crystal & space group & functional & result \\
\hline
tetragonal BaIrSi & No. 129 & r²SCAN+rVV10 & exfoliation energy 39.4 meV/Å²; exfoliation energy 111 meV/atom; layer states at Fermi level 1.00 per eV per atom; layer work function 2.48 eV; layer thickness between outermost nuclei 5.65 Å \\
Ba6Pd2Ge & Fmmm & r²SCAN+rVV10 & exfoliation energy 44.1 meV/Å²; exfoliation energy 231 meV/atom; layer states at Fermi level 0.59 per eV per atom; layer work function 2.82 eV; layer net moment 2.69 μB per formula unit \\
monoclinic MnZrS$_{4}$ & No. 10 & r²SCAN+rVV10 & exfoliation energy 19.5 meV/Å²; exfoliation energy 69 meV/atom; layer ionisation energy 6.26 eV; layer electron affinity 5.72 eV \\
monoclinic TiSnTe$_{4}$ & No. 10 & r²SCAN+rVV10 & exfoliation energy 19.2 meV/Å²; exfoliation energy 90 meV/atom; exfoliation energy from a better stacking 19.7 meV/Å²; layer states at Fermi level 0.33 per eV per atom; layer work function 5.35 eV \\
trigonal bismuth iodide & No. 162 & r²SCAN+rVV10 & exfoliation energy 11.5 meV/Å²; exfoliation energy 70 meV/atom; exfoliation energy from a better stacking 12.0 meV/Å² \\
rhombohedral Ca$_{2}$CuZn & No. 160 & r²SCAN+rVV10 & exfoliation energy 49.0 meV/Å²; exfoliation energy 188 meV/atom; layer states at Fermi level 0.78 per eV per atom; layer work function 3.05 eV; layer thickness between outermost nuclei 3.66 Å \\
InSCl & P21/c & r²SCAN+rVV10 & exfoliation energy 13.4 meV/Å²; exfoliation energy 55 meV/atom; layer ionisation energy 7.39 eV; layer electron affinity 3.96 eV \\
Ba2PdSn & R3m & r²SCAN+rVV10 & exfoliation energy 24.7 meV/Å²; exfoliation energy 119 meV/atom; layer states at Fermi level 0.32 per eV per atom; layer work function 2.39 eV; layer thickness between outermost nuclei 4.04 Å \\
tetragonal copper tungsten sulfide & No. 121 & r²SCAN+rVV10 & exfoliation energy 18.9 meV/Å²; exfoliation energy 79 meV/atom; layer ionisation energy 5.87 eV \\
triclinic OsHBrCl$_{6}$ & No. 1 & r²SCAN+rVV10 & exfoliation energy 12.4 meV/Å²; exfoliation energy 61 meV/atom; layer step in vacuum level 0.53 eV; layer thickness between outermost nuclei 3.46 Å \\
rhombohedral BaSrAuAl & No. 160 & r²SCAN+rVV10 & exfoliation energy 33.5 meV/Å²; exfoliation energy 149 meV/atom; layer states at Fermi level 0.33 per eV per atom; layer step in vacuum level 0.03 eV; layer thickness between outermost nuclei 4.08 Å \\
trigonal cadmium(II) iodide & No. 164 & r²SCAN+rVV10 & exfoliation energy 12.6 meV/Å²; exfoliation energy 65 meV/atom; layer ionisation energy 6.64 eV \\
hexagonal Ta$_{3}$SeI$_{7}$ & No. 186 & r²SCAN+rVV10 & exfoliation energy 19.4 meV/Å²; exfoliation energy 88 meV/atom; layer step in vacuum level 0.91 eV; layer thickness between outermost nuclei 3.75 Å \\
rhombohedral SnSiO$_{3}$ & No. 148 & r²SCAN+rVV10 & exfoliation energy 16.8 meV/Å²; exfoliation energy 32 meV/atom; layer ionisation energy 6.00 eV \\
NiTe5 & Cmmm & r²SCAN+rVV10 & exfoliation energy 19.2 meV/Å²; exfoliation energy 75 meV/atom; exfoliation energy from a better stacking 24.6 meV/Å²; layer states at Fermi level 0.35 per eV per atom; layer work function 4.51 eV \\
RbTl2NbO4 & Pmn21 & r²SCAN+rVV10 & exfoliation energy 14.4 meV/Å²; exfoliation energy 43 meV/atom; exfoliation energy from a better stacking 15.6 meV/Å²; layer ionisation energy 5.28 eV \\
ZrBr2 & R3m & r²SCAN+rVV10 & exfoliation energy 17.1 meV/Å²; exfoliation energy 62 meV/atom; layer ionisation energy 3.87 eV; layer electron affinity 2.84 eV \\
ThI2Cl2 & C2/m & r²SCAN+rVV10 & exfoliation energy 10.8 meV/Å²; exfoliation energy 53 meV/atom; layer ionisation energy 7.05 eV; layer electron affinity 3.99 eV \\
monoclinic MnTi$_{2}$S$_{6}$ & No. 12 & r²SCAN+rVV10 & exfoliation energy 18.6 meV/Å²; exfoliation energy 61 meV/atom; exfoliation energy from a better stacking 20.7 meV/Å²; layer ionisation energy 5.99 eV \\
trigonal platinum(IV) sulfide & No. 164 & r²SCAN+rVV10 & exfoliation energy 21.8 meV/Å²; exfoliation energy 80 meV/atom; layer ionisation energy 6.68 eV \\
rhombohedral AlSiSe & No. 166 & r²SCAN+rVV10 & exfoliation energy 15.0 meV/Å²; exfoliation energy 31 meV/atom; layer ionisation energy 5.21 eV; layer electron affinity 3.45 eV \\
monoclinic GdSbI$_{6}$ & No. 5 & r²SCAN+rVV10 & exfoliation energy 11.4 meV/Å²; exfoliation energy 70 meV/atom; exfoliation energy from a better stacking 11.7 meV/Å² \\
trigonal cadmium(II) hydroxide & No. 164 & r²SCAN+rVV10 & exfoliation energy 36.7 meV/Å²; exfoliation energy 78 meV/atom; layer ionisation energy 4.65 eV; layer electron affinity 1.78 eV; layer thickness between outermost nuclei 4.12 Å \\
monoclinic potassium hydrogen carbonate & No. 14 & r²SCAN+rVV10 & exfoliation energy 50.2 meV/Å²; exfoliation energy 84 meV/atom; exfoliation energy without relaxing the layer 65.2 meV/Å²; layer ionisation energy 5.99 eV; layer electron affinity 0.64 eV \\
trigonal CaTc$_{2}$O$_{8}$ & No. 164 & r²SCAN+rVV10 & exfoliation energy 22.4 meV/Å²; exfoliation energy 70 meV/atom; layer ionisation energy 9.09 eV; layer electron affinity 5.15 eV \\
rhombohedral NbBSe & No. 166 & r²SCAN+rVV10 & exfoliation energy 25.6 meV/Å²; exfoliation energy 39 meV/atom; layer states at Fermi level 0.21 per eV per atom; layer work function 5.16 eV; layer thickness between outermost nuclei 6.69 Å \\
tetragonal NbV$_{3}$O$_{10}$ & No. 115 & r²SCAN+rVV10 & exfoliation energy 23.0 meV/Å²; exfoliation energy 72 meV/atom; layer ionisation energy 8.00 eV; layer electron affinity 6.21 eV; layer thickness between outermost nuclei 2.17 Å \\
tetragonal Ag$_{2}$CoBr$_{4}$ & No. 121 & r²SCAN+U+rVV10 & exfoliation energy 17.0 meV/Å²; exfoliation energy 115 meV/atom; layer ionisation energy 6.66 eV; layer electron affinity 4.00 eV \\
orthorhombic titanium(III) oxybromide & No. 59 & r²SCAN+U+rVV10 & exfoliation energy 15.0 meV/Å²; exfoliation energy 33 meV/atom; layer ionisation energy 5.94 eV; layer electron affinity 4.60 eV \\
orthorhombic CuTeSe & No. 62 & r²SCAN+rVV10 & exfoliation energy 34.5 meV/Å²; exfoliation energy 109 meV/atom; layer states at Fermi level 0.47 per eV per atom; layer work function 4.61 eV; layer thickness between outermost nuclei 4.98 Å \\
PdSiTe4 & C2/m & r²SCAN+rVV10 & exfoliation energy 26.9 meV/Å²; exfoliation energy 117 meV/atom; layer work function 4.94 eV; layer thickness between outermost nuclei 3.12 Å; layer spacing in the crystal 5.99 Å \\
rhombohedral CaSn$_{3}$Br$_{8}$ & No. 166 & r²SCAN+rVV10 & exfoliation energy 10.8 meV/Å²; exfoliation energy 58 meV/atom; layer ionisation energy 6.62 eV \\